crystal & symmetry & case & functional & remark & result \\
\hline
V6MnCo & Cmmm, no. 65 & (010)-plane biaxial strain: +1.5%, cell clamped out of plane & PET-OMat-S (machine-learned potential) & - & energy relative to the unstrained cell 7.786 meV/atom; mean in-plane stress, positive in tension 6.476 GPa \\
TaCo4Cu & F-43m, no. 216 & (001) in-plane biaxial strain of +1.5% & PBEsol & - & energy relative to the unstrained cell 5.657 meV/atom; mean in-plane stress, positive in tension 5.178 GPa \\
Pb3MgSe4 & R-3m, no. 166 & +1.5% uniaxial deformation along [1-100] & PBEsol & - & energy relative to the unstrained cell 1.041 meV/atom; uniaxial stress, positive in tension 0.853 GPa \\
AgPtAu6 & I4/mmm, no. 139 & (110) in-plane biaxial strain of +0.75% & PET-OMat-S (machine-learned potential) & - & energy relative to the unstrained cell 0.314 meV/atom; mean in-plane stress, positive in tension 0.412 GPa \\
CuIn5 & P4/mmm, no. 123 & (100) in-plane biaxial strain of -3% & PET-MAD-S 1.6 (machine-learned potential) & - & energy relative to the unstrained cell 4.609 meV/atom; mean in-plane stress, positive in tension -1.041 GPa \\
C16H4Cl4N4 & P-1, no. 2 & (010) in-plane biaxial strain of +0.5% & rVV10 & - & energy relative to the unstrained cell 0.027 meV/atom; mean in-plane stress, positive in tension 0.071 GPa \\
ordered Cd0.2Zn0.8O & I4/mmm, no. 139 & (001) in-plane biaxial strain of -2% & PBEsol & - & energy relative to the unstrained cell 6.346 meV/atom; mean in-plane stress, positive in tension -4.983 GPa \\
B2 CoFe & Pm-3m, no. 221 & uniaxial [001] strain of +1.6%, laterally clamped & PET-OMat-S (machine-learned potential) & - & energy relative to the unstrained cell 2.054 meV/atom; uniaxial stress, positive in tension 3.583 GPa \\
beta-lead dioxide & - & (001) in-plane biaxial strain of +2% & WC & - & energy relative to the unstrained cell 5.167 meV/atom; mean in-plane stress, positive in tension 2.937 GPa \\
Ca2SnO4 (calcium orthostannate) & Pbam, no. 55 & (100) in-plane biaxial strain of +3% & PET-MAD-S 1.6 (machine-learned potential) & - & energy relative to the unstrained cell 17.49 meV/atom; mean in-plane stress, positive in tension 6.893 GPa \\
TaNb2VN4 & Pmm2 & +3% biaxial strain in the (001) plane, other dimensions held & PET-OMAD-S+D3(BJ) (machine-learned potential) & - & energy relative to the unstrained cell 42.51 meV/atom; mean in-plane stress, positive in tension 21.59 GPa \\
In6GaAlN8 & P3m1 & +1.2% biaxial strain in the (0001) plane & PET-OMat-S (machine-learned potential) & - & energy relative to the unstrained cell 3.482 meV/atom; mean in-plane stress, positive in tension 3.109 GPa \\
CrAu2Ni & I-4m2, no. 119 & -3.6% uniaxial deformation along [110] & MACE-MPA-0 (machine-learned potential) & - & energy relative to the unstrained cell 12.02 meV/atom; uniaxial stress, positive in tension -7.432 GPa \\
La2NiAl4Ge2 & I4/mmm, no. 139 & (100) in-plane biaxial strain of -1.2% & PET-OMat-S (machine-learned potential) & - & energy relative to the unstrained cell 2.987 meV/atom; mean in-plane stress, positive in tension -2.026 GPa \\
RbAuF6 & R-3, no. 148 & (0001) in-plane biaxial strain of +0.5% & SevenNet-0 (machine-learned potential) & - & energy relative to the unstrained cell 0.081 meV/atom; mean in-plane stress, positive in tension 0.149 GPa \\
ordered SrRhGe0.5Si0.5 & P4mm, no. 99 & (001) in-plane biaxial strain of -1% & LDA & doubtful: it relaxed to a cell whose proportions differ from the given one's by over 8% & energy relative to the unstrained cell 1.412 meV/atom; mean in-plane stress, positive in tension -1.298 GPa \\
La9Co2NiBi3 & P-3m1, no. 164 & -1.2% uniaxial deformation along [1-100] & PET-MAD-S 1.6 (machine-learned potential) & - & energy relative to the unstrained cell 0.669 meV/atom; uniaxial stress, positive in tension -0.585 GPa \\
Sr2Nb2O7 & Cmc21 & -4.5% biaxial strain in the (001) plane, other dimensions held & PET-OMAD-S (machine-learned potential) & - & energy relative to the unstrained cell 47.41 meV/atom; mean in-plane stress, positive in tension -13.65 GPa \\
SnInBiTe4 & - & freestanding sheet, uniaxial ε = +3% along the shortest lattice translation & r2SCAN+D3(BJ) & - & energy relative to the unstrained cell -1.472 meV/atom; uniaxial stress, positive in tension 0.865 N/m \\
KNa2YCl6 & R3, no. 146 & (0001)-plane biaxial strain: +3%, cell clamped out of plane & r2SCAN & - & energy relative to the unstrained cell 5.901 meV/atom; mean in-plane stress, positive in tension 1.261 GPa \\
YCo5 & P6/mmm, no. 191 & [11-20], [1-100] shear strain component = +0.75% & PET-OMat-S (machine-learned potential) & - & energy relative to the unstrained cell 0.114 meV/atom; shear stress 0.359 GPa \\
Al5BNP3As2 & Pm, no. 6 & (100) in-plane biaxial strain of -1% & r2SCAN & - & energy relative to the unstrained cell 2.328 meV/atom; mean in-plane stress, positive in tension -2.094 GPa \\
CaAuAs & P-6m2, no. 187 & +1.2% uniaxial deformation along [1-100] & MACE-MPA-0 (machine-learned potential) & - & energy relative to the unstrained cell 0.894 meV/atom; uniaxial stress, positive in tension 1.026 GPa \\
thortveitite-type indium germanate & C2/m, no. 12 & (100) in-plane biaxial strain of -2.4% & PBEsol & - & energy relative to the unstrained cell 7.844 meV/atom; mean in-plane stress, positive in tension -3.937 GPa \\
CaSc2O4 (calcium scandate) & Pnma, no. 62 & +1.5% uniaxial deformation along [010] & rigid-ion Morse (force field) & - & energy relative to the unstrained cell 2.273 meV/atom; uniaxial stress, positive in tension 4.071 GPa \\
ordered Hg0.375Zn0.625S0.75Se0.25 & P3m1, no. 156 & (0001) in-plane biaxial strain of -1.6% & Stillinger-Weber (force field) & - & energy relative to the unstrained cell 4.038 meV/atom; mean in-plane stress, positive in tension -1.750 GPa \\
LiS (lithium disulfide) & P63/mmc, no. 194 & (0001) in-plane biaxial strain of +4.5% & PBEsol & - & energy relative to the unstrained cell 18.27 meV/atom; mean in-plane stress, positive in tension 3.914 GPa \\
HfFe2Al & Fm-3m, no. 225 & -1% uniaxial deformation along [110] & SevenNet-0 (machine-learned potential) & - & energy relative to the unstrained cell 0.777 meV/atom; uniaxial stress, positive in tension -1.776 GPa \\
V3Mo2 & R-3m, no. 166 & +3% uniaxial deformation along [11-20] & PET-OMat-S (machine-learned potential) & - & energy relative to the unstrained cell 3.801 meV/atom; uniaxial stress, positive in tension 2.865 GPa \\
Bi3As5Te6 & Pm & +2% biaxial strain in the (001) plane & MACE-MPA-0+D3(BJ) (machine-learned potential) & - & energy relative to the unstrained cell 3.737 meV/atom; mean in-plane stress, positive in tension 1.067 GPa \\
ZnSe (zinc selenide) & P42/mnm, no. 136 & (100) in-plane biaxial strain of -1.5% & MACE-MPA-0 (machine-learned potential) & - & energy relative to the unstrained cell 1.646 meV/atom; mean in-plane stress, positive in tension -0.763 GPa \\
Ba2HfO4 & I4/mmm & +0.5% biaxial strain in the (110) plane & PBEsol & - & energy relative to the unstrained cell 0.450 meV/atom; mean in-plane stress, positive in tension 1.103 GPa \\